diamond cubic Si (Fd-3m), interstitial C next to interstitial C, charge -1, spin 1/2, about Cs symmetry, nucleus: Si with 2 C at 1.78 to 1.86 Å and 3 Si at 2.32 to 2.48 Å, 1.86 Å from the atom with the most spin, mean of 2 alike by DFT-HSE06 → net spin on the atom (in its Voronoi cell) 0.012 electrons, net s spin on the atom (in its PAW sphere) -0.003 electrons, net p spin on the atom (in its PAW sphere) -0.011 electrons, net d spin on the atom (in its PAW sphere) 0.012 electrons